Simulation summary

AlI adsorbed on Al-terminated D023-ZrAl3(110) / r2SCAN+rVV10//rev-vdW-DF2 (remark: the same calculation in rev-vdW-DF2 missed its lab check) / energy of adsorption (negative = exothermic): -2.48 eV / formation energy, ΔE_form, using solid Al, HI gas and H2 gas as references: -1.62 eV
reaction Sc(MeCp)3* → Sc(MeCp)2* + (MeCp)* on Al/Sc-terminated Al3Sc(111) precovered with 6.9 CH3 per nm², 2.03 nm² of surface per periodic cell / RPBE//rev-vdW-DF2 (remark: only an estimate, as no saddle converged) / transition-state energy referenced to the vapor-phase reactant: 3.37 eV